Calculated properties

## Sr₂Pt₄BiAs₃ [P4̄m2]
DFT-r2SCAN results
Vzz at the Sr nucleus: 1.50 ×10²¹ V/m²
asymmetry parameter of the electric field gradient at Sr: 0.05
Sr quadrupolar coupling magnitude: 11.1 MHz
Sr NQR frequency ν_NQR (highest line): 1.85 MHz
Vzz at the Bi nucleus: -40.3 ×10²¹ V/m²
asymmetry parameter of the electric field gradient at Bi: 0.00